Computed values

With HSE06, we obtain for NaCu3Te2 (R-3m) a calculated lowest direct bandgap of 1.04 eV. Calculations on alpha-NaAlO₂ (#166) with r²SCAN+rVV10 yield a calculated band gap of 5.93 eV. Calculations on Ba4 Pd3 Si5 (#187) with r²SCAN, from the Fermi surface yield an average plasma frequency of 2.13 eV. Calculations on Ba2 Br2 Cu1 S2 (#139) with PBEsol yield a λ_ep⟨(ħω)²⟩ of 128 meV² and a logarithmic average phonon frequency ω_log of 15.2 meV.